Computed values

one In atom on free-standing pristine monolayer 1H-MoS2, at 4% biaxial tension, transition state for permeation through the layer
functional: r2SCAN+rVV10
distortion energy of the sheet: 5.93 eV